Computed values

LAK ΔSCF on r2SCAN geometries predicts that amorphous In-Zn oxide (In:Zn = 1:5) (defect-free) (remark: such values missed their lab check; a learned potential made the glass) has a Δ⟨BE(O 1s) − BE(In 3d)⟩ vs crystalline In2O3, mean of 6 quenched samples of -0.05 eV, a shift of the mean BE(O 1s) − BE(In 3d) versus crystalline In2O3, minimum over 6 quenched samples of -0.13 eV, a highest value over 6 quenched samples of the change in the mean O 1s less In 3d binding-energy difference relative to crystalline In2O3 of 0.04 eV, a between-sample variability (1 s.d.) of the shift in the mean O 1s binding energy referenced to In 3d, for 6 quenched samples of 0.07 eV, a Δ⟨BE(O 1s) − BE(Zn 2p)⟩ vs crystalline ZnO, mean of 6 quenched samples of -0.44 eV and a shift of the mean BE(O 1s) − BE(Zn 2p) versus crystalline ZnO, minimum over 6 quenched samples of -0.57 eV.
HSE06 ΔSCF on r2SCAN geometries predicts that a-In–Ga–Zn–O with cation ratio In:Ga:Zn = 1:4:1 (defect-free) (remark: such values missed their lab check; a learned potential made the glass) has a highest value over 8 quenched samples of the change in the mean O 1s less In 3d binding-energy difference relative to crystalline In2O3 of 0.28 eV, a between-sample variability (1 s.d.) of the shift in the mean O 1s binding energy referenced to In 3d, for 8 quenched samples of 0.06 eV, a Δ⟨BE(O 1s) − BE(Zn 2p)⟩ vs crystalline ZnO, mean of 8 quenched samples of -0.14 eV, a shift of the mean BE(O 1s) − BE(Zn 2p) versus crystalline ZnO, minimum over 8 quenched samples of -0.31 eV, a highest value over 8 quenched samples of the change in the mean O 1s less Zn 2p binding-energy difference relative to crystalline ZnO of 0.01 eV and a between-sample variability (1 s.d.) of the shift in the mean O 1s binding energy referenced to Zn 2p, for 8 quenched samples of 0.1 eV.
HSE06 ΔSCF on r2SCAN geometries predicts that amorphous In-Ga oxide (In:Ga = 1:2) (defect-free, quenched sample 4) (remark: such values missed their lab check; a learned potential made the glass) has an offset of the average oxygen 1s minus indium 3d binding-energy difference from the crystalline In2O3 value of 0.12 eV and an average O 1s − Ga 2p core-level binding energy difference minus that of crystalline β-Ga2O3 of -0.29 eV.